First-principles data

crystal  symmetry  functional  result
tetragonal Mo2SrSi2C  No. 123  DFT (r2SCAN)  mean Bader charge (Sr) 1.36 e; mean Bader charge (Mo) 0.66 e; mean Bader charge (Si) -0.62 e; mean Bader charge (C) -1.44 e
CdI2-type vanadium(II) iodide  -  r²SCAN+U+rVV10  mean Bader charge (V) 1.22 e; mean Bader charge (I) -0.61 e
monoclinic Mg2MnP2O8  No. 14  r²SCAN+U  mean Bader charge (Mg) 1.77 e; mean Bader charge (Mn) 1.62 e; mean Bader charge (P) 3.89 e; mean Bader charge (O) -1.62 e
orthorhombic Ga3YCa  No. 63  DFT (r2SCAN)  mean Bader charge (Ca) 1.40 e; mean Bader charge (Y) 1.59 e; mean Bader charge (Ga) -1.00 e
Mg2SbS  R-3m  DFT (r2SCAN)  mean Bader charge (Mg) 1.65 e; mean Bader charge (Sb) -1.53 e; mean Bader charge (S) -1.77 e
monoclinic SnPuTl2Se4  No. 10  r²SCAN+rVV10  mean Bader charge (Tl) 0.55 e; mean Bader charge (Pu) 1.76 e; mean Bader charge (Sn) 1.01 e; mean Bader charge (Se) -0.97 e
triclinic UTl5Te5  No. 2  r²SCAN+rVV10  mean Bader charge (Tl) 0.43 e; mean Bader charge (U) 1.72 e; mean Bader charge (Te) -0.77 e
orthorhombic Ga6MgCa  No. 25  DFT (r2SCAN)  mean Bader charge (Ca) 1.33 e; mean Bader charge (Mg) 1.45 e; mean Bader charge (Ga) -0.46 e
monoclinic Mn3YSi2  No. 12  DFT (r2SCAN)  mean Bader charge (Y) 1.68 e; mean Bader charge (Mn) 0.20 e; mean Bader charge (Si) -1.14 e
monoclinic AlAu2Ca2  No. 12  DFT (r2SCAN)  mean Bader charge (Ca) 1.40 e; mean Bader charge (Au) -2.06 e; mean Bader charge (Al) 1.33 e
C5H9NO3S  P212121  r²SCAN+rVV10  mean Bader charge (C) 0.69 e; mean Bader charge (H) 0.18 e; mean Bader charge (O) -1.25 e; mean Bader charge (N) -1.30 e; mean Bader charge (S) -0.02 e
monoclinic GeBrF  No. 11  r²SCAN+rVV10  mean Bader charge (Ge) 1.31 e; mean Bader charge (Br) -0.54 e; mean Bader charge (F) -0.77 e
K2LiVF6  Fm-3m  r²SCAN+U  mean Bader charge (K) 0.89 e; mean Bader charge (Li) 0.93 e; mean Bader charge (V) 2.10 e; mean Bader charge (F) -0.80 e
LaEuPt2  Amm2  DFT (r2SCAN)  mean Bader charge (La) 1.53 e; mean Bader charge (Eu) 1.33 e; mean Bader charge (Pt) -1.43 e
monoclinic Pu2Br3Cl  No. 12  r²SCAN+U  mean Bader charge (Pu) 1.53 e; mean Bader charge (Br) -0.75 e; mean Bader charge (Cl) -0.82 e
Ba2CaF8  Cm  DFT (r2SCAN)  mean Bader charge (Ba) 1.73 e; mean Bader charge (Ca) 1.71 e; mean Bader charge (F) -0.65 e